Relaxed structures from a DFT study of Ga on Mg's site next to Sc on Mg's site in MgO (Fm-3m)

They can include metastable forms, forms that only their symmetry keeps from distorting, and reference structures, such as a clean host or a free molecule. Many lattices were held, and may come from another functional. Learned potentials proposed many of the starting structures, and made any amorphous part.

A supercell with the defect (1 Ga, 78 Mg, 80 O and 1 Sc atoms, charge -1, net moment 1 μB), relaxed in HSE06:
160
Lattice="4.2038 8.4076 -8.4076 8.4076 8.4076 4.2038 8.4076 -8.4076 4.2038" pbc="T T T"
Mg 4.229 6.321 -6.309
O 6.317 6.306 -6.293
Mg 8.404 6.302 -6.303
Mg 6.304 8.416 -6.279
O 8.41 8.408 -6.293
Mg 8.409 10.516 -6.303
Mg 10.467 2.117 -4.204
O 8.331 2.16 -4.204
Mg 4.196 4.208 -4.201
O 6.29 4.217 -4.2
Mg 8.388 4.21 -4.206
O 10.499 4.209 -4.204
O 4.21 6.298 -4.176
Mg 6.3 6.31 -4.196
O 8.408 6.303 -4.201
Mg 10.503 6.3 -4.206
O 6.334 8.412 -4.167
Mg 8.407 8.407 -4.199
O 10.508 8.401 -4.206
O 8.408 10.513 -4.205
Mg 10.5 10.499 -4.208
O 10.514 12.569 -4.208
Mg 6.285 0 -2.086
O 8.357 0.003 -2.069
Mg 10.522 0.028 -2.106
O 2.109 2.111 -2.102
Mg 4.198 2.103 -2.097
O 6.288 2.103 -2.097
Mg 8.394 2.097 -2.107
O 10.508 2.115 -2.092
Mg 12.618 2.104 -2.077
O 14.724 2.115 -2.097
O 4.201 4.203 -2.097
Mg 6.302 4.203 -2.1
O 8.405 4.202 -2.102
Mg 10.508 4.2 -2.1
O 12.612 4.21 -2.095
Mg 14.717 4.208 -2.1
O 6.31 6.306 -2.1
Mg 8.411 6.296 -2.107
O 10.513 6.3 -2.111
Mg 12.609 6.301 -2.103
O 14.703 6.304 -2.109
Mg 6.312 8.413 -2.1
O 8.419 8.409 -2.114
Mg 10.519 8.405 -2.112
O 12.611 8.399 -2.113
Mg 14.698 8.403 -2.122
Mg 8.413 10.527 -2.114
O 10.511 10.505 -2.109
Mg 12.607 10.495 -2.09
O 14.701 10.498 -2.104
Mg 16.806 10.504 -2.098
Mg 10.52 12.619 -2.105
O 12.612 12.57 -2.068
Mg 14.706 12.603 -2.107
O 12.663 0.054 -1.894
Mg 8.418 8.413 -0.066
O 10.508 -4.205 0.008
Mg 6.302 -2.106 0.001
O 8.396 -2.102 0.008
Mg 10.515 -2.093 0.014
O 2.167 0.009 0.003
Mg 4.212 -0.001 0.007
O 6.29 -0.003 0.011
Mg 8.4 -0.003 -0.003
O 10.492 0.01 0.024
Mg 2.106 2.11 0.003
O 4.207 2.11 0.005
Mg 6.302 2.105 0
O 8.401 2.095 -0.007
Mg 10.51 2.102 0.005
O 12.614 2.131 0.035
Mg 14.716 2.108 0.007
Mg 4.209 4.21 0.003
O 6.303 4.198 -0.009
Mg 8.408 4.199 -0.004
O 10.512 4.202 -0.001
Mg 12.609 4.205 0.007
O 14.714 4.206 -0.001
Mg 16.833 4.226 -0.004
Mg 6.318 6.312 -0.017
O 8.423 6.292 -0.027
Mg 10.51 6.303 -0.006
O 12.61 6.301 -0.002
Mg 14.699 6.296 -0.001
O 16.767 6.313 -0.004
Sc 19.079 6.471 -0.002
O 10.54 8.407 -0.037
Mg 12.605 8.405 -0.002
O 14.668 8.411 -0.002
Mg 16.675 8.434 -0.002
Ga 20.999 8.387 0.003
O 18.563 8.561 0.001
Mg 10.507 10.513 -0.007
O 12.604 10.506 0.008
Mg 14.685 10.532 0.001
Mg 12.615 0.008 0.065
O 8.461 8.461 1.892
O 6.311 6.31 2.01
O 4.204 -4.203 2.102
Mg 6.304 -4.206 2.1
O 8.407 -4.197 2.095
Mg 10.508 -4.203 2.102
O 6.301 -2.105 2.104
Mg 8.402 -2.105 2.097
O 10.505 -2.102 2.105
Mg 12.613 -2.108 2.108
Mg 6.299 -0.004 2.103
O 8.396 -0.007 2.101
Mg 10.501 -0.001 2.103
O 12.61 0.001 2.113
O 6.302 2.093 2.099
Mg 8.405 2.085 2.082
O 10.509 2.091 2.102
Mg 12.615 2.112 2.109
O 14.719 2.111 2.1
O 4.209 4.212 2.101
Mg 6.317 4.208 2.099
O 8.411 4.159 2.065
Mg 10.506 4.193 2.106
O 12.616 4.208 2.104
Mg 14.717 4.21 2.099
O 16.82 4.219 2.093
Mg 8.436 6.32 2.104
O 10.523 6.304 2.092
Mg 12.608 6.304 2.105
O 14.701 6.306 2.106
Mg 16.815 6.319 2.099
Mg 10.508 8.414 2.081
O 12.61 8.407 2.102
O 18.919 6.312 2.191
O 8.416 -6.235 4.205
Mg 8.406 -4.19 4.204
O 10.516 -4.195 4.205
O 8.403 -2.104 4.2
Mg 10.512 -2.104 4.2
O 12.607 -2.104 4.193
Mg 8.404 -0.011 4.197
O 10.501 -0.009 4.19
Mg 12.618 -0.005 4.201
O 14.709 0.009 4.177
O 8.41 2.058 4.199
Mg 10.531 2.077 4.201
O 12.626 2.09 4.201
Mg 14.722 2.102 4.196
O 16.821 2.135 4.166
Mg 8.433 4.067 4.201
O 10.568 4.13 4.204
Mg 12.62 4.188 4.207
O 14.714 4.206 4.201
Mg 16.82 4.213 4.195
O 8.56 5.956 4.203
Mg 10.524 6.262 4.205
O 12.615 6.297 4.209
Mg 12.615 -2.091 6.303
O 12.568 0.001 6.267
Mg 14.732 0.028 6.308
O 14.715 2.116 6.295
Mg 16.822 2.103 6.282
